Simulation summary

Task: estimate the rev-vdW-DF2 with HSE06 band edges result for substitutional bromine on the fluorine site in rhombohedral YOF (R-3m, No. 166) (using elemental reference phases for the atomic chemical potentials) (remark: not checked against measurements).
Answer: defect formation energy with EF halfway between the VBM and CBM 5.99 eV and ground-state defect charge for EF − EV = Eg/2 0.00 e

Q: What does r2SCAN give for Si on Hf's site next to a vacancy of O in HfZrO4 (Pc) (on the O site with 2 Hf + 1 Zr neighbours at a mean 2.11 Å, net spin 1 μB at charge -1 and 0 μB at charge -2) (remark: it has rearranged away from the named sites; this method missed its lab check)?
A: The double acceptor level (2-/-) above Ev is 4.03 eV and the double acceptor level (2-/-) below Ec is 0.44 eV.

Q: What does r2SCAN give for the bound O–vacancy pair, with the vacancy on the N site, in Nb4N3 (I4/mmm, No. 139) (energetically preferred N site, 6 Nb in the coordination shell of O)?
A: The ħω_min of the three O normal modes (frozen host) is 46 meV, the second-lowest of the three local vibrational mode energies of O (host atoms fixed) is 46 meV and the highest of the three localised-mode energies of oxygen (frozen host) is 53 meV.

Q: What does HSE06 ΔSCF on r2SCAN geometries give for a Ga atom (with a share of the trapped electrons; neighbours O at 1.86, 1.90 and 1.94 Å; nearest metal Ga at 2.49 Å; 3.08 Å from the defect) at interstitial H (charge -1; as a hydroxyl; nearest metals Ga at 2.5 Å, Zn at 2.6 Å, Zn at 2.8 Å, Zn at 2.8 Å and Ga at 3.1 Å) in amorphous Ga-Zn oxide (Ga:Zn = 1:1) (remark: not checked against measurements; a learned potential made the glass; metals trap two of the electrons; includes a lasting rearrangement of the glass; without the cell's charged background, about 0.2 eV higher per unit of positive charge)?
A: The XPS chemical shift ΔEb of the Ga 2p level relative to its mean in the defect-free film is -0.42 eV.

Task: estimate the r2SCAN+rVV10 result for a freestanding rutile-type GeO2 (P42/mnm) nanosheet with (101) faces and a thickness of 6 cation layers (2×1 surface cell of 46 Å², each face with 1 units of 3 O exchanged for 2 N) (remark: not checked against measurements).
Answer: average bond length d_avg of surface N coordinated to 3 metal atoms 1.84 Å, average Bader charge on surface N atoms bonded to 3 cations -1.53 e, average bond length d_avg of surface O coordinated to 2 metal atoms 1.79 Å, average Bader charge on surface O atoms bonded to 2 cations -1.22 e, average bond length d_avg of surface O coordinated to 3 metal atoms 1.88 Å and average Bader charge on surface O atoms bonded to 3 cations -1.31 e

Q: What does HSE06 give for As on N's site next to Be on Ga's site in wurtzite GaN (P63mc) (charge 0, spin 1/2, about Cs symmetry, nucleus: Ga with 3 N at 1.92 to 1.94 Å and 1 As at 2.30 Å, 2.3 Å from the atom with the most spin, mean of 2 alike) (remark: the isotropic part lacks core polarization)?
A: The ⁶⁹Ga principal hyperfine coupling constant (smallest in magnitude) is -21.8 MHz, the intermediate-magnitude principal value of the ⁶⁹Ga hyperfine tensor is -38.0 MHz and the principal value of A(⁶⁹Ga) with the greatest magnitude is -39.1 MHz.

Q: What does r2SCAN give for a Ge vacancy near the interface of pseudomorphic Si0.5Ge0.5 on Si(001) (3.5 Å into the Si0.5Ge0.5 from interface 1) (remark: one site in one model; shallow levels aren't counted; a nearby site is lower; a lower state of another sort isn't counted)?
A: The preferred charge state in the p-type limit (Fermi level at the Si0.5Ge0.5 VBM) is 0.00 e and the most stable defect charge when the Fermi energy is at the bottom of the Si0.5Ge0.5 conduction band is -2 e.

Task: estimate the r2SCAN+rVV10 result for the band of the bend of GeH bonded to three Ge (2 modes per cell) beside the reacting site before the step SiH2Cl2(g) → SiHCl2* + H* (at two bonded surface atoms (bare Ge and bare Ge)) on otherwise H-covered Ge(110) (1.4 nm² cell).
Answer: harmonic freq. (intensity-weighted avg.) 579 cm^-1 and harmonic freq. (deuterated, H → D) 413 cm^-1

Task: estimate the r2SCAN on HSE06 geometries result for a pair made of substitutional magnesium on the boron site and substitutional magnesium on the boron site in BN (F-43m, No. 216) (charge 0, spin 1, about C2v symmetry, nucleus: N with 4 B at 1.53 to 1.58 Å, 4.83 Å from the atom with the most spin, mean of 2 alike) (remark: probably depends on the cell's size; in a test radical the isotropic part was over 25% off the all-electron value).
Answer: ¹⁴N Fermi contact hyperfine constant 2.49 MHz and axial part b of the ¹⁴N hyperfine interaction (A∥ = a_iso + 2b) 1.58 MHz

Task: estimate the PBE0-D3(BJ)//ωB97X-D3(BJ) result for the gas-phase oxidative addition Ru(Me-amd)2(CO) + HI → RuH(Me-amd)2I(CO) (Me-amd: N,N'-dimethylacetamidinate) (remark: the same calculation in ωB97M-V missed its lab check on transition metals' reaction enthalpies; the path may end in a higher isomer of the product).
Answer: ΔrH(298 K) -90.4 kJ mol⁻¹

Task: estimate the rev-vdW-DF2 result for SiH3N(CH3)2(a) → SiH2N(CH3)2(a) + H(a) on Si-terminated Mo3Si(110) predosed to a coverage of 8.9 Cl atoms/nm² (1.35 nm² surface supercell) (remark: this method missed its lab check on clean surfaces' barriers; the layer rearranges into a higher form than its reference, and a lower one may exist).
Answer: intrinsic activation energy of the surface step, from the adsorbed reactant 1.61 eV and transition-state energy relative to the gas-phase reactant 1.18 eV

Q: What does r2SCAN+rVV10 give for the ligand transfer F* + B(CH3)3 → CH3* + BF(CH3)2, which hands CH3 to a top Al atom (originally bonded to 4 F and 2 O) on amorphous AlOF (1.39 nm² cell) (remark: one site of one small amorphous model; the starting site has a lower form)?
A: The bond length of the newly formed C–Al bond in the product state is 1.93 Å.

Task: estimate the r2SCAN ΔSCF on r2SCAN+rVV10 geometries result for a Cl atom (bonded to Si of the surface) of reacted SiCl4 (split into Cl3Si (on Ge) and Cl (on Si)) on (100)-oriented Si0.5Ge0.5 with a bare surface (tilted dimers, p(2×2) superstructure) (0.82 nm⁻² coverage) (remark: not checked against measurements; one random arrangement of the alloy; other products may be lower).
Answer: Cl 2p3/2 XPS chemical shift referenced to the Cl atom bonded to Si in the free SiCl4 molecule -2.83 eV, initial-state term of ΔEB(Cl 2p3/2) relative to Cl attached to Si in SiCl4 gas -0.63 eV and electronic relaxation part of the chlorine 2p3/2 XPS shift, referenced to Cl attached to Si in SiCl4 vapour -2.20 eV

Q: What does r2SCAN+rVV10//rev-vdW-DF2 give for (CH3)3CNH2 adsorbed on Rh(111) with a precoverage of 7.9 CO nm⁻² (1.01 nm² surface supercell) (remark: the same calculation in rev-vdW-DF2 missed its lab check on clean surfaces; the slab's lower magnetic state isn't used)?
A: The adsorption energy ΔE_ads (exothermic negative) is -2.17 eV and the adsorption energy difference from the bare surface (positive if weaker) is -0.50 eV.

Task: estimate the r2SCAN result for an O atom (bonded to 4 Zn; 3.55 Å from the defect) at an O vacancy with one H 2.7 Å away (charge -1; as H on metal; the missing O was bonded to 4 Zn; the metals nearest to the vacant site are Zn at 1.6 Å, Zn at 1.7 Å, Zn at 1.7 Å, Zn at 2.8 Å and Zn at 3.1 Å) in a-In-Zn-O (cation ratio In:Zn = 1:5) (remark: such values missed their lab check; a learned potential made the glass; metals trap two of the electrons, and in HSE06 such forms are almost never as stable as charge +1).
Answer: ¹⁷O quadrupole coupling constant (C_Q) 1.30 MHz and EFG tensor asymmetry 0.79

Q: What does r2SCAN give for substitutional rhodium on the carbon site in W2C (P-31m, No. 162) (lowest-energy inequivalent site, rich limits bounded by the elemental phases or spontaneous vacancy formation, competing compounds not considered) (remark: not checked against measurements)?
A: The defect formation energy of dissolved Rh, W-rich chemical potentials, bulk Rh reference is 4.07 eV and the defect formation energy of dissolved Rh, C-rich chemical potentials, bulk Rh reference is 4.16 eV.